## (101) surface of α-cristobalite SiO₂ with 4.9 Q³ silanols/nm², gain peak (mostly the bend of OH bonded to Si) in the infrared difference spectrum (after less before, reacting groups only, field normal to the surface, 20 cm-1 line width) of the step O-HfI3* + NH3 → O-HfI2(NH2)* + HI (earlier: HfI4 binds at O-H and loses I as HI), 1.6 nm² cell
r2SCAN+rVV10 results
remark: such values missed their lab check in r2SCAN+rVV10; the product may have lower forms
ω_harm: 1124 cm⁻¹